First-principles data

Calculations on KSmS₂ (101̄1) on CaCO₃ (101̄4) with r2SCAN+rVV10 with HSE06 band edges (remark: 4f levels left out) yield a valence offset (film less substrate) of 1.91 eV and a conduction offset (film less substrate) of -2.13 eV. Calculations on I4/mmm Ba3In2O6(001) on Fm-3m LaP(100) with r2SCAN+rVV10 yield a work of separation of 1.68 J/m², a shortest distance across of 2.37 Å and an interface dipole of -0.89 eV. With r2SCAN+rVV10 with HSE06 band edges, we obtain for LiTl (100) on top of trigonal GeO₂ (101̄1) (remark: this method failed a lab check: a barrier's change between two metals on one substrate) an electron barrier of 0.22 eV and a hole barrier of 5.21 eV. Calculations on Mg₂SiO₄ (100) on a SrGa₄O₇ (100) substrate with r2SCAN+rVV10 yield a work of separation of 2.31 J/m², a shortest distance across of 1.83 Å and an interface dipole of -1.72 eV.